DFT results

Within PET-MAD-S 1.6 (machine-learned potential), a neutral molybdenum monovacancy (site 2 of 2) in δ3-MoN (32-atom host supercell, N-rich regime) is found to have a defect formation energy of -0.2 eV. Within GGA-PBEsol, a neutral oxygen monovacancy (next to 1 W) in tetragonal WMoO6 in P4/nmm, tetragonal (32 atoms per supercell, pure elements as reference) is found to have a defect formation energy of 2.3 eV. A neutral B-on-Ni antisite in LaNiBN in P4/nmm (32-atom cell, from the pure elements) was studied in r²SCAN (remark: doubtful: it includes the strain energy of another functional's geometry), where its defect formation energy equals 1.4 eV. Within LDA, a neutral iron monovacancy in tetragonal FePt4Ni3 in P-4m2, tetragonal (32 atoms per supercell, pure elements as reference) is found to have a defect formation energy of 1.5 eV.